At the DFT (r2SCAN) level, La3Cu4Ge2 (C2/m, no. 12) shows an average QTAIM charge of La of 1.53 e, an average QTAIM charge of Cu of -0.56 e and an average QTAIM charge of Ge of -1.17 e.
According to DFT (r2SCAN), HfPd5Al (P4/mmm, no. 123) has an average QTAIM charge of Hf of 1.85 e, an average QTAIM charge of Pd of -0.76 e and an average QTAIM charge of Al of 1.97 e.
At the r2SCAN+U level, scheelite-type holmium chromate shows an average QTAIM charge of Ho of 2.28 e, an average QTAIM charge of Cr of 2.15 e and an average QTAIM charge of O of -1.11 e.
According to r2SCAN+U, CoFeSb4O12 (Cmmm, no. 65) has an average QTAIM charge of Co of 1.47 e, an average QTAIM charge of Fe of 1.54 e, an average QTAIM charge of Sb of 3.10 e and an average QTAIM charge of O of -1.28 e.
At the DFT (r2SCAN) level, MgGa2 (P6/mmm, no. 191) shows an average QTAIM charge of Mg of 1.55 e and an average QTAIM charge of Ga of -0.78 e.
According to DFT (r2SCAN), Nb3Mn8Ga (R3m, no. 160) has an average QTAIM charge of Nb of 0.70 e, an average QTAIM charge of Mn of -0.24 e and an average QTAIM charge of Ga of -0.19 e.
According to DFT (r2SCAN), LiPa5S8 (C2) has an average QTAIM charge of Li of 0.91 e, an average QTAIM charge of Pa of 1.92 e and an average QTAIM charge of S of -1.31 e.
According to DFT (r2SCAN), RhCu8 (I4/mmm, no. 139) has an average QTAIM charge of Rh of -0.42 e and an average QTAIM charge of Cu of 0.05 e.
According to r2SCAN+U, Tl3SrNi2F9 (P-3m1) has an average QTAIM charge of Tl of 0.87 e, an average QTAIM charge of Sr of 1.70 e, an average QTAIM charge of Ni of 1.49 e and an average QTAIM charge of F of -0.81 e.
According to DFT (r2SCAN), rhombohedral B13N2 has an average QTAIM charge of B of 0.36 e and an average QTAIM charge of N of -2.37 e.
At the DFT (r2SCAN) level, Pb2CuPaS5 (Cmc2_1, no. 36) shows an average QTAIM charge of Pb of 1.12 e, an average QTAIM charge of Cu of 0.52 e, an average QTAIM charge of Pa of 2.30 e and an average QTAIM charge of S of -1.01 e.
According to DFT (r2SCAN), W3Co20B6 (Fm-3m, no. 225) has an average QTAIM charge of W of 0.86 e, an average QTAIM charge of Co of 0.00 e and an average QTAIM charge of B of -0.44 e.
At the DFT (r2SCAN) level, YPdGa (P-6m2) shows an average QTAIM charge of Y of 1.74 e, an average QTAIM charge of Pd of -1.27 e and an average QTAIM charge of Ga of -0.47 e.
At the r2SCAN+rVV10 level, C4H2N3O4Rb (P21/c) shows an average QTAIM charge of Rb of 0.90 e, an average QTAIM charge of C of 1.12 e, an average QTAIM charge of O of -1.25 e, an average QTAIM charge of N of -0.53 e and an average QTAIM charge of H of 0.61 e.
According to r2SCAN+rVV10, Li2AgI3 (Cc, no. 9) has an average QTAIM charge of Li of 0.89 e, an average QTAIM charge of Ag of 0.34 e and an average QTAIM charge of I of -0.71 e.
At the DFT (r2SCAN) level, Mg5AgSn4 (P4/mmm, no. 123) shows an average QTAIM charge of Mg of 1.48 e, an average QTAIM charge of Ag of -1.81 e and an average QTAIM charge of Sn of -1.40 e.